Within r2SCAN+rVV10 shifted to the HSE06 gap, PtN2S2 (C2/m) is found to have a n<sub>∞</sub> of 2.64, a high-frequency dielectric constant of 6.96, a n(589 nm) of 3.03, a long-wavelength birefringence of 0.554, a Δn(589 nm) of 0.831 and an Abbe number of 3.8. LaHfSbO6 (P312) was studied in r2SCAN shifted to the HSE06 gap, where its n<sub>∞</sub> equals 1.90, its high-frequency dielectric constant equals 3.62, its n(589 nm) equals 1.93, its long-wavelength birefringence equals 0.060, its Δn(589 nm) equals 0.064 and its Abbe number equals 44. rhombohedral AgZnF<sub>3</sub> (R-3) was studied in r2SCAN shifted to the HSE06 gap, where its n<sub>∞</sub> equals 1.60, its high-frequency dielectric constant equals 2.56, its n(589 nm) equals 1.62, its long-wavelength birefringence equals 0.004, its Δn(589 nm) equals 0.003 and its Abbe number equals 45. K2ZrGe2O7 (C2/c) was studied in r2SCAN shifted to the HSE06 gap, where its n<sub>∞</sub> equals 1.75, its high-frequency dielectric constant equals 3.06, its n(589 nm) equals 1.77, its long-wavelength birefringence equals 0.053, its Δn(589 nm) equals 0.057 and its Abbe number equals 47. triclinic ordered Ge<sub>0.4375</sub>Si<sub>0.5625</sub> (P1) was studied in r2SCAN shifted to the HSE06 gap, where its n<sub>∞</sub> equals 3.50, its high-frequency dielectric constant equals 12.3, its n(589 nm) equals 4.10, its long-wavelength birefringence equals 0.003, its Δn(589 nm) equals 0.016 and its energy at which direct absorption first reaches 1 per micrometre equals 2.18 eV. AgAl5Te8 (F-43m) was studied in r2SCAN+rVV10 shifted to the HSE06 gap, where its n<sub>∞</sub> equals 3.20, its high-frequency dielectric constant equals 10.3, its n(589 nm) equals 3.46, its energy at which direct absorption first reaches 1 per micrometre equals 0.97 eV, its calculated onset–gap separation (E<sub>onset</sub> − E<sub>gap</sub>) equals 0.33 eV and its energy at which direct absorption first reaches 10 per micrometre equals 2.37 eV. CaPb(CO3)2 (R-3) was studied in r2SCAN shifted to the HSE06 gap, where its n<sub>∞</sub> equals 1.78, its high-frequency dielectric constant equals 3.18, its n(589 nm) equals 1.81, its long-wavelength birefringence equals 0.179, its Δn(589 nm) equals 0.192 and its Abbe number equals 37. Within r2SCAN+rVV10 shifted to the HSE06 gap, monoclinic LiTlSrBr<sub>4</sub> (P2<sub>1</sub>/m) is found to have a n<sub>∞</sub> of 1.90, a high-frequency dielectric constant of 3.62, a n(589 nm) of 1.95, a long-wavelength birefringence of 0.064, a Δn(589 nm) of 0.069 and an Abbe number of 26. Within r2SCAN+rVV10 shifted to the HSE06 gap, monoclinic LiCa<sub>2</sub>PuTe<sub>4</sub> (P2/m) is found to have a n<sub>∞</sub> of 2.60, a high-frequency dielectric constant of 6.76, a n(589 nm) of 2.83, a long-wavelength birefringence of 0.113, a Δn(589 nm) of 0.156 and an energy at which direct absorption first reaches 1 per micrometre of 1.65 eV. Li2CeSe3 (C2/m) was studied in r2SCAN shifted to the HSE06 gap, where its n<sub>∞</sub> equals 2.72, its high-frequency dielectric constant equals 7.38, its n(589 nm) equals 3.90, its long-wavelength birefringence equals 0.121, its Δn(589 nm) equals 0.463 and its energy at which direct absorption first reaches 1 per micrometre equals 1.97 eV. Within r2SCAN+rVV10 shifted to the HSE06 gap, trigonal Ra<sub>3</sub>Sb<sub>2</sub>S<sub>8</sub> (P-3m1) is found to have a n<sub>∞</sub> of 2.26, a high-frequency dielectric constant of 5.11, a n(589 nm) of 2.38, a long-wavelength birefringence of 0.051, a Δn(589 nm) of 0.026 and an energy at which direct absorption first reaches 1 per micrometre of 2.70 eV. Within r2SCAN shifted to the HSE06 gap, orthorhombic Ba<sub>2</sub>PuO<sub>3</sub>N (Immm) is found to have a n<sub>∞</sub> of 2.21, a high-frequency dielectric constant of 4.89, a n(589 nm) of 2.30, a long-wavelength birefringence of 0.427, a Δn(589 nm) of 0.511 and an Abbe number of 17. Within r2SCAN shifted to the HSE06 gap, LaPO4 (I41/a) is found to have a n<sub>∞</sub> of 1.78, a high-frequency dielectric constant of 3.18, a n(589 nm) of 1.80, a long-wavelength birefringence of 0.003, a Δn(589 nm) of 0.003 and an Abbe number of 69. In the lab, LaPO4 (monazite, P21/c) shows a refractive index of 1.785 (at 589 nm, least principal value). Within r2SCAN+rVV10 shifted to the HSE06 gap, triclinic Sm<sub>3</sub>CBr<sub>5</sub> (P-1) is found to have a n<sub>∞</sub> of 2.54, a high-frequency dielectric constant of 6.47, a n(589 nm) of 2.77, a long-wavelength birefringence of 0.143, a Δn(589 nm) of 1.752 and an energy at which direct absorption first reaches 1 per micrometre of 1.09 eV. RaCaCl4 (P2/c) was studied in r2SCAN+rVV10 shifted to the HSE06 gap, where its n<sub>∞</sub> equals 1.69, its high-frequency dielectric constant equals 2.84, its n(589 nm) equals 1.71, its long-wavelength birefringence equals 0.016, its Δn(589 nm) equals 0.018 and its Abbe number equals 47. Within r2SCAN shifted to the HSE06 gap, trigonal ordered Ba<sub>1.5</sub>Ca<sub>0.5</sub>SnO<sub>3</sub> (P-3m1) is found to have a n<sub>∞</sub> of 2.12, a high-frequency dielectric constant of 4.50, a n(589 nm) of 2.26, a long-wavelength birefringence of 0.085, a Δn(589 nm) of 0.189 and an Abbe number of 7.7. rhombohedral K<sub>2</sub>TlRh<sub>3</sub>F<sub>12</sub> (R-3m) was studied in r2SCAN shifted to the HSE06 gap, where its n<sub>∞</sub> equals 1.73, its high-frequency dielectric constant equals 3.01, its n(589 nm) equals 1.79, its long-wavelength birefringence equals 0.061, its Δn(589 nm) equals 0.110 and its Abbe number equals 13. Within r2SCAN shifted to the HSE06 gap+SOC, NaPb2LaSe4 (P2/m) is found to have a n<sub>∞</sub> of 3.02, a high-frequency dielectric constant of 9.14, a n(589 nm) of 3.66, a long-wavelength birefringence of 0.142, a Δn(589 nm) of 0.335 and an energy at which direct absorption first reaches 1 per micrometre of 1.71 eV. orthorhombic C<sub>12</sub>H<sub>8</sub>N<sub>2</sub>O<sub>4</sub>Zn (Fdd2) was studied in r2SCAN+rVV10 shifted to the HSE06 gap, where its n<sub>∞</sub> equals 1.73, its high-frequency dielectric constant equals 2.99, its n(589 nm) equals 1.76, its long-wavelength birefringence equals 0.185, its Δn(589 nm) equals 0.200 and its Abbe number equals 30. triclinic ZnVP<sub>2</sub>O<sub>7</sub> (P-1) was studied in r2SCAN+U shifted to the HSE06 gap, where its n<sub>∞</sub> equals 1.73, its high-frequency dielectric constant equals 2.99, its n(589 nm) equals 1.75, its long-wavelength birefringence equals 0.036, its Δn(589 nm) equals 0.039 and its energy at which direct absorption first reaches 1 per micrometre equals 3.89 eV. tetragonal TaVO<sub>5</sub> (P4/n) was studied in r2SCAN shifted to the HSE06 gap, where its n<sub>∞</sub> equals 2.21, its high-frequency dielectric constant equals 4.87, its n(589 nm) equals 2.30, its long-wavelength birefringence equals 0.062, its Δn(589 nm) equals 0.080 and its Abbe number equals 18. Within r2SCAN shifted to the HSE06 gap+SOC, FrBiTe2 (R-3m) is found to have a n<sub>∞</sub> of 3.60, a high-frequency dielectric constant of 12.9, a n(589 nm) of 4.06, a long-wavelength birefringence of 0.570, a Δn(589 nm) of 0.088 and an energy at which direct absorption first reaches 1 per micrometre of 1.03 eV. tetragonal RaSr<sub>3</sub>Br<sub>8</sub> (I4/mmm) was studied in r2SCAN+rVV10 shifted to the HSE06 gap, where its n<sub>∞</sub> equals 1.79, its high-frequency dielectric constant equals 3.22, its n(589 nm) equals 1.83, its long-wavelength birefringence equals 0.000, its Δn(589 nm) equals 0.000 and its Abbe number equals 36. monoclinic ordered Cd<sub>0.5</sub>Zn<sub>0.5</sub>Te (Cm) was studied in r2SCAN+rVV10 shifted to the HSE06 gap, where its n<sub>∞</sub> equals 2.71, its high-frequency dielectric constant equals 7.36, its n(589 nm) equals 3.07, its long-wavelength birefringence equals 0.018, its Δn(589 nm) equals 0.037 and its energy at which direct absorption first reaches 1 per micrometre equals 1.91 eV. Within r2SCAN+U+rVV10 shifted to the HSE06 gap, monoclinic TlCoScCl<sub>6</sub> (C2) is found to have a n<sub>∞</sub> of 1.85, a high-frequency dielectric constant of 3.43, a n(589 nm) of 1.90, a long-wavelength birefringence of 0.010, a Δn(589 nm) of 0.012 and an Abbe number of 26. Within r2SCAN+U shifted to the HSE06 gap, tetragonal CaFeSnF<sub>6</sub> (P4<sub>2</sub>nm) is found to have a n<sub>∞</sub> of 1.63, a high-frequency dielectric constant of 2.67, a n(589 nm) of 1.67, a long-wavelength birefringence of 0.009, a Δn(589 nm) of 0.006 and an Abbe number of 26. Within r2SCAN shifted to the HSE06 gap, orthorhombic PdTeO<sub>4</sub> (Pbcn) is found to have a n<sub>∞</sub> of 2.87, a high-frequency dielectric constant of 8.24, a n(589 nm) of 2.53, a long-wavelength birefringence of 0.222, a Δn(589 nm) of 0.694 and an energy at which direct absorption first reaches 1 per micrometre of 1.24 eV. triclinic C<sub>2</sub>H<sub>3</sub>N<sub>3</sub>OS (P-1) was studied in r2SCAN+rVV10 shifted to the HSE06 gap, where its n<sub>∞</sub> equals 1.83, its high-frequency dielectric constant equals 3.35, its n(589 nm) equals 1.87, its long-wavelength birefringence equals 0.440, its Δn(589 nm) equals 0.480 and its Abbe number equals 27. Within r2SCAN+rVV10 shifted to the HSE06 gap, triclinic C<sub>21</sub>H<sub>16</sub>N<sub>2</sub> (P-1) is found to have a n<sub>∞</sub> of 1.80, a high-frequency dielectric constant of 3.26, a n(589 nm) of 1.85, a long-wavelength birefringence of 0.184, a Δn(589 nm) of 0.203 and an Abbe number of 23. monoclinic Na<sub>3</sub>ScPu<sub>2</sub>Te<sub>6</sub> (C2/m) was studied in r2SCAN+rVV10 shifted to the HSE06 gap, where its n<sub>∞</sub> equals 2.58, its high-frequency dielectric constant equals 6.65, its n(589 nm) equals 2.91, its long-wavelength birefringence equals 0.248, its Δn(589 nm) equals 0.469 and its energy at which direct absorption first reaches 1 per micrometre equals 2.13 eV. Within r2SCAN+rVV10 shifted to the HSE06 gap, triclinic C<sub>13</sub>H<sub>13</sub>BrO<sub>3</sub>S (P-1) is found to have a n<sub>∞</sub> of 1.77, a high-frequency dielectric constant of 3.12, a n(589 nm) of 1.81, a long-wavelength birefringence of 0.290, a Δn(589 nm) of 0.339 and an Abbe number of 24. elpasolite Rb<sub>2</sub>NaGdF<sub>6</sub> was studied in r2SCAN shifted to the HSE06 gap, where its n<sub>∞</sub> equals 1.44, its high-frequency dielectric constant equals 2.07, its n(589 nm) equals 1.45, its Abbe number equals 100, its energy at which direct absorption first reaches 1 per micrometre equals 8.67 eV and its calculated onset–gap separation (E<sub>onset</sub> − E<sub>gap</sub>) equals 0.32 eV.